Computed values

| crystal | space group | system | theory | remark | result | expt. |
|---|---|---|---|---|---|---|
| ScCdNi4 | F-43m | +1% axial strain in the [001] direction | DFT-HSE06 | - | volume 13 Å³ per atom | - |
| Zr2MnCo6Sn3 | Immm | - | DFT-r2SCAN | - | net magnetic moment 0.8 μB per atom | - |
| MnCu2Ga | Fm-3m | - | rSCAN | doubtful: it includes the strain energy of another functional's geometry | formation energy -0.1 eV per atom | - |
| NbWCN | Amm2 | - | DFT-r2SCAN | - | resistivity at 300 K 16 μΩ cm | - |
| Sr3LaY3O9 | R3 | on the lattice of Ba3LaY3O9 | DFT-HSE06 | - | theoretical band gap 4.7 eV | - |
| LiZrRuAs | F-43m | - | DFT-HSE06 | - | theoretical band gap 1.3 eV | - |
| Cs5CuSb2 | R-3m | - | DFT-r2SCAN | - | theoretical smallest direct gap 1.567 eV | - |
| Zn3WN4 | I-42m | - | DFT-PBEsol | - | volume 12 Å³ per atom | - |
| BaAu2SnSe4 | I222 | - | DFT-r2SCAN | - | density 6.726 g/cm³; mean distance to the nearest neighbour 2.584 Å; lattice constant a 6.850 Å; lattice constant b 8.212 Å; lattice constant c 8.478 Å; mean distance from the Sn site to its 4 nearest neighbours 2.565 Å | - |
| Cu3Si2 | R-3m | [0001]–[1-100] shear strain: +3.38% | DFT-r2SCAN | - | mean distance to the nearest neighbour 2.451 Å; shortest distance from Cu to its first shell of neighbours 2.440 Å; longest distance from Cu to its first shell of neighbours 2.681 Å | - |
| KLaSn2O6 | Imm2 | - | DFT-PBEsol | - | lowest optical phonon at the zone centre (negative if imaginary) -94.64 cm⁻¹; mean electronic relative permittivity 4.772; long-wavelength refractive index (mean over directions) 2.184 | - |
| Mo2Ru2CoIrSi6 | Fmm2 | [010]–[001] shear strain: +3.6% | DFT-r2SCAN | - | lowest optical phonon at the zone centre (negative if imaginary) 120.4 cm⁻¹ | - |
| Na3Ba3P2Sb | P-62m | - | DFT-HSE06 | doubtful: it includes the strain energy of another functional's geometry | formation energy -0.9 eV per atom | - |
| W3MoS2Se6 | P3m1 | - | PET-OMat-S+D3(BJ) (machine-learned potential) | - | lowest optical phonon at the zone centre (negative if imaginary) 16.11 cm⁻¹ | - |
| M-type lutetium tantalate | - | - | DFT-PBEsol | - | lowest optical phonon at the zone centre (negative if imaginary) 102.4 cm⁻¹; mean lattice thermal conductivity at 300 K 5.470 W/(m K); mean lattice thermal conductivity at 300 K with a single isotope of each element 5.472 W/(m K) | - |
| BaInP | P3m1 | - | DFT-PBEsol | without LO-TO splitting | highest zone-center phonon frequency 230 cm⁻¹ | - |
| alpha-calcium fluoride | - | [001]–[110] shear strain: +1.12% | DFT-PBEsol | - | theoretical band gap 7.2 eV | unstrained CaF2 (Fm-3m): band gap 12.0 eV (approximate value) |
| NbMoB2 | Amm2 | - | PET-OMAD-S (machine-learned potential) | - | formation energy -0.7 eV per atom | - |
| SbPO2F6 | P-1 | - | r2SCAN+D3(BJ) | without LO-TO splitting | highest zone-center phonon frequency 1212 cm⁻¹ | - |
| Mn3CrRu4 | Im-3m | - | PET-OMat-S (machine-learned potential) | - | bulk modulus 221 GPa | - |
| InGaB2N4 | Amm2 | +2.4% axial strain in the [010] direction | DFT-r2SCAN | - | lattice constant a 2.869 Å; lattice constant b 5.950 Å; lattice constant c 8.809 Å; density 5.789 g/cm³; mean distance to the nearest neighbour 1.734 Å; shortest distance from B to its first shell of neighbours 1.583 Å | - |
| Sr3V2O6 | I4/mmm | - | DFT-r2SCAN | - | formation energy -2.9 eV per atom | - |
| Ba3Au2Zn2As4 | P-3m1 | -1.5% axial strain in the [1-100] direction | BEEF-vdW | without LO-TO splitting | highest zone-center phonon frequency 187 cm⁻¹ | - |
| Ge5Si3 | P-43m | - | DFT-r2SCAN | - | lattice constant a 5.576 Å; density 4.286 g/cm³; mean distance to the nearest neighbour 2.410 Å | - |
| orthorhombic nickel germanide | Pnma | - | rev-vdW-DF2 | - | density of states within about 0.4 eV of the Fermi level 0.344 states/eV per atom | - |
| SrIr2Zn | R-3m | - | vdW-DF-cx | without LO-TO splitting | highest zone-center phonon frequency 255 cm⁻¹ | - |
| Ge3S2Se | C2/c | - | DFT-r2SCAN | - | lowest optical phonon at the zone centre (negative if imaginary) -128.8 cm⁻¹ | - |
| ZnRuGa | Pmmm | - | DFT-r2SCAN | - | density 7.854 g/cm³; mean distance to the nearest neighbour 2.522 Å; lattice constant a 2.820 Å; lattice constant b 4.125 Å; lattice constant c 4.292 Å; mean distance from the Zn site to its 10 nearest neighbours 2.782 Å | - |
| Al4SbP3 | P21 | - | HISS | - | lowest optical phonon at the zone centre (negative if imaginary) 90.94 cm⁻¹ | - |
| Hf2TaSe4Te2 | P3m1 | -1% axial strain in the [1-100] direction | r2SCAN+D3(BJ) | - | volume 26 Å³ per atom | - |
| Ti2IrSi2 | Immm | - | LAK | - | theoretical band gap 0.0 eV | - |
| Hf5Al | Cmmm | - | DFT-HSE06 | - | elastic Debye temperature 266.7 K | - |